Simulation summary

baddeleyite (ZrO$_2$), Te$_{O}$, charge 0, on the O site with 3 Zr at 2.05 to 2.16 Å, atom: Zr with 7 O at 2.04 to 2.37 Å and 1 Te at 3.37 Å, 3.4 Å from the defect; r2SCAN ΔSCF (remark: such values missed their lab check, which had only other elements); core-level Zr 3d binding-energy shift (relative to the perfect crystal) 0.14 eV; initial-state part of the Zr 3d shift (relative to the perfect crystal) 0.26 eV; final-state (screening) part of the Zr 3d shift (relative to the perfect crystal) -0.12 eV